Computed values

## β-NaFeO2-type magnesium silicon nitride, neutral silicon on the magnesium site, 32-atom supercell, referenced to the pure elements
DFT (r2SCAN) results
E_form: 4.79 eV

## ordered In0.4Al0.6P (space group Cm), neutral aluminum vacancy (site 1 of 2), 30-atom supercell, referenced to the pure elements
DFT-LDA results
remark: doubtful: it includes the strain energy of another functional's geometry
E_form: 5.17 eV

## quaternary Heusler VFeCoAl (space group F-43m), neutral Co vacancy, 32-atom cell, from the pure elements
DFT (PBEsol) results
E_form: 1.10 eV

## TiSiC2 (space group R3m), neutral interstitial oxygen, 28-atom supercell, referenced to the pure elements
MACE-MPA-0 (machine-learned potential) results
E_form: -1.49 eV

## wurtzite zinc monosulfide (space group P6_3mc), neutral zinc vacancy, (0001) biaxial strain ε = -0.5%, 36-atom cell, Zn-rich limit
RPBE results
remark: doubtful: it includes the strain energy of another functional's geometry
E_form: 3.91 eV

## GaAlBAs3 (space group P3m1), neutral gallium vacancy, 24-atom supercell, referenced to the pure elements
SCAN results
remark: doubtful: it includes the strain energy of another functional's geometry
E_form: 2.96 eV

## In3AlGa2N6 (space group P31m), neutral gallium on the indium site, 36-atom supercell, referenced to the pure elements
PBE+D3(BJ) results
remark: doubtful: it includes the strain energy of another functional's geometry
E_form: -1.56 eV

## ordered W0.75Mo0.25Ge0.25Si1.75 (space group Cm), neutral molybdenum on the tungsten site (site 1 of 3), 36-atom supercell, referenced to the pure elements
r²SCAN+rVV10 results
remark: doubtful: it includes the strain energy of another functional's geometry
E_form: -0.51 eV

## ordered Li2MgSi0.5Sn0.5 (space group Cmm2), neutral magnesium on the lithium site (site 1 of 5), 32-atom supercell, referenced to the pure elements
LAK results
remark: doubtful: it includes the strain energy of another functional's geometry
E_form: 1.02 eV

## ZrPtS2Se2 (space group P3m1), neutral selenium on the platinum site, 24-atom supercell, referenced to the pure elements
PET-OMat-S (machine-learned potential) results
remark: doubtful: it includes the strain energy of another functional's geometry
E_form: 2.03 eV

## Al2AsSb (space group P3m1), neutral Al vacancy (next to 3 As and 1 Sb), 36-atom cell, from the pure elements
DFT (PBE) results
remark: doubtful
E_form: 2.88 eV

## GeSiN2O (space group P2_1), neutral interstitial lithium, 30-atom supercell, referenced to the pure elements
DFT-LDA results
remark: doubtful: it includes the strain energy of another functional's geometry
E_form: -0.08 eV

## dhcp aluminium, neutral interstitial nitrogen, 48-atom supercell, referenced to the pure elements
DFT (r2SCAN) results
remark: doubtful
E_form: -0.73 eV

## PbSbO2Br (space group I4mm), neutral bromine vacancy, 25-atom supercell, referenced to the pure elements
DFT (PBE) results
E_form: 2.41 eV

## LiSbTe2 (space group P-3m1), neutral interstitial antimony, 36-atom supercell, referenced to the pure elements
SevenNet-l3i5+D3(BJ) (machine-learned potential) results
E_form: 1.20 eV

## Mg3PAs (space group Pmm2), neutral arsenic vacancy, 30-atom supercell, referenced to the pure elements
PBE+D3 results
remark: doubtful: it includes the strain energy of another functional's geometry
E_form: 3.44 eV